DFT results

compound, symmetry, case, functional, average outward movement of the atoms coordinating the defect site [angstrom], max. displacement of host atoms [angstrom]
RuPdZnGa, F-43m, "neutral ruthenium antisite on the zinc site, supercell of 32 atoms", r2SCAN meta-GGA, 0.010, 0.084
GaAl2As2Sb, Imm2, "neutral aluminum antisite on the antimony site, supercell of 30 atoms", r2SCAN meta-GGA, -0.089, 0.257
W3MoSSe7, Cm, "neutral tungsten vacancy (next to 6 Se), supercell of 24 atoms", r2SCAN+D3(BJ), 0.009, 0.490
TiAl7, P2/m, "neutral aluminum antisite on the titanium site, supercell of 32 atoms", r2SCAN meta-GGA, 0.012, 0.111
OsCd2C6N6, P-31m, "neutral cadmium vacancy, supercell of 30 atoms", r2SCAN meta-GGA, 0.185, 0.219
TaNb4C5, R-3m, "neutral carbon vacancy (site 2 of 3), supercell of 40 atoms", r2SCAN meta-GGA, 0.058, 0.058
ScZrSi, P4/nmm, "neutral silicon vacancy, supercell of 24 atoms", r2SCAN meta-GGA, 0.056, 0.149
Pd2ZnIn, P4/mmm, "neutral In vacancy, 32-atom cell", r2SCAN meta-GGA, -0.033, 0.189